{"compound": "Nb4S3Se5", "space_group": "P3m1", "method": "optB86b-vdW", "mean density of states in a window of roughly ±0.4 eV centred on E_F [states/eV per atom]": 0.735}
{"compound": "Sr2BiCl", "space_group": "No. 166", "method": "AM05", "average electron effective mass [mₑ]": 0.16}
{"compound": "In5Ga2P5As2", "space_group": "No. 160", "system": "biaxially strained by -0.75% in the (0001) plane", "method": "PET-MAD-S 1.6 (machine-learned potential)", "strain energy [meV/atom]": 1.220, "mean in-plane stress σ_∥ (positive = tensile) [GPa]": -1.050}
{"compound": "HfMoS2Te2", "space_group": "No. 187", "method": "r²SCAN+rVV10", "remark": "without LO-TO splitting", "maximum zone-center phonon frequency (no LO-TO splitting) [cm⁻¹]": 377}
{"compound": "CuAl2-type Zr2Ni", "method": "DFT (LDA)", "mean density of states in a window of roughly ±0.4 eV centred on E_F [states/eV per atom]": 1.165}
{"compound": "Ta2W2Mo", "space_group": "No. 12", "method": "DFT (LDA)", "mean density of states in a window of roughly ±0.2 eV centred on E_F [states/eV per atom]": 0.470}
{"compound": "Cs2GeF4Br2", "space_group": "I4/mmm", "method": "HSE12s", "bulk modulus B_0 [GPa]": 12}
{"compound": "PtNb2S4Se2", "space_group": "No. 12", "method": "r²SCAN+D3(BJ)", "mean density of states in a window of roughly ±0.2 eV centred on E_F [states/eV per atom]": 0.169}